Simulation summary

- Bi4Sb2Se4Te5 (No. 8), 2D form, N = 2 layers: HSE06+D3 computed band gap 0.89 eV
- Pd2PtSn2 (Cmc21), (100) surface, 4.3 Å film: r2SCAN+D3(BJ)-ATM computed band gap 0.00 eV
- InCrS3 (No. 36), 2D form, N = 2 layers: DFT (LDA) computed band gap 0.81 eV
- Ag4Al7 (1 0 0) (No. 12), 9.1-Å-thick slab: HSE12s computed band gap 0.00 eV
- SrNi2F6 (No. 12): LDA+U computed band gap 4.29 eV
- IrPTe (No. 31): DFT-HSE06 computed band gap 0.96 eV
- In3Ga2P5 (1 0 0) (No. 119), 6.0-Å-thick slab: DFT-HSE06 computed band gap 1.06 eV
- Sc2Co2Zn (1 0 0) (No. 71), 5.9-Å-thick slab: rev-vdW-DF2 computed band gap 0.00 eV
- Ti3CuZn2 (P4/mmm), (110) surface, 3.9 Å film: DFT-PBEsol computed band gap 0.00 eV
- BaRuRhP2 (1 0 0) (No. 119), 7.9-Å-thick slab: DFT-HSE06 computed band gap 0.00 eV
- CrB-type VB: DFT-HSE06 computed band gap 0.00 eV [experiment: band gap = 0 eV (metallic, no gap)]
- PbZnO2 (No. 99), 2D form, 1L nanosheet: HSE06@PBE computed band gap 2.10 eV
- Mo3S3SeTe2 (Cm): r2SCAN+rVV10 computed band gap 0.83 eV
- MoPd3 (1 0 0) (No. 139), 3.8-Å-thick slab: vdW-DF3-opt2 computed band gap 0.00 eV
- Sc4Pd2Al (0001) (No. 166), 14.7-Å-thick slab: DFT-PBEsol computed band gap 0.00 eV
- Zr5TaGe4 (No. 83): DFT-r2SCAN computed band gap 0.00 eV